HSE03 gives 1T-HfS2 [P-3m1] (under +3% of biaxial strain in the (0001) plane) a calculated widest gap near the Fermi level of 1.573 eV and a calculated gap between filled and empty levels of 1.573 eV. As measured, unstrained HfS2 (P-3m1) has a band gap of 2.0 eV (indirect).
GGA-PBEsol predicts that Mg2O10Sn3Ti [Cm] has a mean electron mass of 0.46 m_e.